[r2SCAN] Mg4Ag5Sn (space group P4/mmm): 4d-projected electron count per Ag site in the occupied bands = 9.9, centroid of the occupied Ag 4d PDOS (EF = 0) = -5.39 eV, 5s-projected electron count per Sn site in the occupied bands = 1.7, centroid of the occupied Sn 5s PDOS (EF = 0) = -7.03 eV, 5p-projected electron count per Sn site in the occupied bands = 3.1, centroid of the occupied Sn 5p PDOS (EF = 0) = -3.41 eV
[r2SCAN] Au1 Cu1 Mn1 (space group I4mm): calculated band gap = 0.00 eV
[r2SCAN+rVV10] C8H9ClN4O (space group P-1): 2p-projected electron count per N site in the occupied bands = 3.8, occupied N 2p band centre relative to the VBM = -5.50 eV, 3p-projected electron count per Cl site in the occupied bands = 5.7, occupied Cl 3p band centre relative to the VBM = -1.20 eV
[r2SCAN] Mn1 Si1 V1 (space group P-62m): EFG Vzz (V) = 1.58 ×10²¹ V/m², asymmetry parameter of the electric field gradient at V = 0.78, magnitude of e²qQ/h at the V site = 1.99 MHz, highest V NQR frequency = 0.398 MHz, EFG Vzz (Mn) = 1.16 ×10²¹ V/m², asymmetry parameter of the electric field gradient at Mn = 0.74
[r2SCAN] Ag15 In4 Zn1 (space group P4/mmm): abs. cross section per particle volume (small sphere in water, 400–700 nm) = 21 μm²/μm³, abs. cross section per particle volume (small sphere in water, 700–1350 nm) = 1.6 μm²/μm³
[r2SCAN] Au8 Cu3 (space group C2/m): average Bader charge of Cu = 0.42 e, average Bader charge of Au = -0.16 e
[r2SCAN+U] Ag1 Cd2 Co1 F8 (space group Cmmm): Ag 4d PDOS at EF (states/eV/Ag atom) = 0.42, Cd 4d PDOS at EF (states/eV/Cd atom) = 0.003, Co 3d PDOS at EF (states/eV/Co atom) = 0.51, F 2p PDOS at EF (states/eV/F atom) = 0.035
[r2SCAN] F1 Hg1 In1 (space group P4/nmm): average Bader charge of Hg = -0.13 e, average Bader charge of In = 0.96 e, average Bader charge of F = -0.83 e